DFT results

LDA (VWN) gives Pd substituting for Cu in Nb2CuAl3 [P63/mmc] (25% Pd) a density of states within about 0.4 eV of the Fermi level of 0.394 states/eV per atom.
r2SCAN-L predicts that an indium substitutional on gold (In_Au) (5-fold site) in yttrium gold aluminum silicide (YAu2Al4Si) [P4/nmm, no. 129] (1 out of 8) has a density of states within about 0.4 eV of the Fermi level of 0.230 states/eV per atom.
PBEsol gives a neutral cobalt-on-arsenic antisite defect (Co_As) (site 2 of 3) in lanthanum cobalt platinum arsenide (La2Co3PtAs4) [P-4m2, no. 115] (supercell of 30 atoms) a density of states within about 0.4 eV of the Fermi level of 0.645 states/eV per atom, a spin polarisation near the Fermi level of -12.25 %, a net spin moment of the cell of 5.873 μB and a largest spin moment on one atom of 1.489 μB.
PBEsol gives an antimony substitutional on germanium (Sb_Ge) in barium gold germanide (BaAuGe) [P213, no. 198] (1 out of 8) a density of states within about 0.4 eV of the Fermi level of 0.469 states/eV per atom.
PBEsol gives Ni3Ga7 intermetallic [Im-3m, no. 229] a density of states within about 0.4 eV of the Fermi level of 0.261 states/eV per atom.
LDA predicts that ScTiIr intermetallic [P31m, no. 157] has a density of states within about 0.4 eV of the Fermi level of 1.051 states/eV per atom.
vdW-DF2 predicts that Y5ScAsS5 [P1, no. 1] has a density of states within about 0.4 eV of the Fermi level of 0.457 states/eV per atom.
HSE12s predicts that ordered Ag8Si0.5Ge0.5 [C2/m, no. 12] (remark: doubtful) has a density of states within about 0.4 eV of the Fermi level of 0.221 states/eV per atom.
r2SCAN+SOC gives the neutral platinum vacancy (V_Pt) (12-fold site) in platinum indium germanide (Pt5InGe) [P4/mmm, no. 123] (supercell of 28 atoms) a density of states within about 0.4 eV of the Fermi level of 0.410 states/eV per atom.
PBEsol gives TaMn4Cd intermetallic [F-43m, no. 216] a density of states within about 0.4 eV of the Fermi level of 1.192 states/eV per atom, a spin polarisation near the Fermi level of 32.12 % and a largest spin moment on one atom of 0.603 μB.
MS0 predicts that HfTa intermetallic [Pm-3m, no. 221] has a density of states within about 0.4 eV of the Fermi level of 1.595 states/eV per atom and an energy of mixing from Ta and Hf in the Im-3m structure of 109.2 meV/atom.
r2SCAN predicts that the neutral palladium vacancy (V_Pd) (8-fold site) in Pd8AuSn6 intermetallic [R-3, no. 148] (supercell of 30 atoms) has a density of states within about 0.4 eV of the Fermi level of 0.385 states/eV per atom.
HSE06 predicts that Zr2Pd9Zn intermetallic [P4/mmm, no. 123] has a density of states within about 0.4 eV of the Fermi level of 0.288 states/eV per atom.
HSE06 predicts that an yttrium substitutional on strontium (Y_Sr) in strontium gallium silicide (SrGaSi) [I41md, no. 109] (1 out of 10) has a density of states within about 0.4 eV of the Fermi level of 0.289 states/eV per atom.
BLYP gives Cr2Co3Ir3 intermetallic [Fmmm, no. 69] (remark: doubtful) a density of states within about 0.4 eV of the Fermi level of 1.127 states/eV per atom and a largest spin moment on one atom of 1.927 μB.
HSEsol predicts that MgIn7La4Pt2Li2 [P1, no. 1] has a density of states within about 0.4 eV of the Fermi level of 0.517 states/eV per atom.
r2SCAN gives an arsenic substitutional on cobalt (As_Co) in CaF2-type cobalt disilicide (1 out of 8) a density of states within about 0.4 eV of the Fermi level of 0.208 states/eV per atom.
r2SCAN+SOC predicts that a neutral Sn-on-Pt antisite in Pt2Pd8Sn [P-1] (33-atom cell) has a density of states within about 0.4 eV of the Fermi level of 0.915 states/eV per atom.
LDA predicts that Ba3Pt4Sn4 intermetallic [I-43m, no. 217] has a density of states within about 0.4 eV of the Fermi level of 0.604 states/eV per atom.
HSE06 gives Au substituting for Si (4-fold site) in Pt2Si3 [P63/mmc] (1 in 18) a density of states within about 0.4 eV of the Fermi level of 0.221 states/eV per atom.
HSE06 gives neutral hydrogen in an interstitial position (H_i) in Y3PtAuAgIn3 [P3, no. 143] (supercell of 27 atoms) a density of states within about 0.4 eV of the Fermi level of 0.288 states/eV per atom.
HSE06 gives Si substituting for C in Ti2CO [I41/amd] (1 in 8) a density of states within about 0.4 eV of the Fermi level of 0.281 states/eV per atom.
rev-vdW-DF2 predicts that a titanium substitutional on niobium (Ti_Nb) in MAX-phase niobium gallium carbide (1 out of 16) has a density of states within about 0.4 eV of the Fermi level of 0.407 states/eV per atom.
MS1 gives a zirconium substitutional on indium (Zr_In) in CsCl-type RhIn (6.25% Zr doping) a density of states within about 0.4 eV of the Fermi level of 0.513 states/eV per atom.